{"formula": "MgZn3Se4", "sg": "P-43m", "case": "interstitial Mo, an ordered alloy", "xc": "HSE06", "d_min(Mo–Se), q = +3 [angstrom]": 2.69, "d_min(Mo–Zn), q = +2 [angstrom]": 2.69, "d_min(Mo–Zn), q = +1 [angstrom]": 2.61, "d_min(Mo–Zn), q = 0 [angstrom]": 2.60}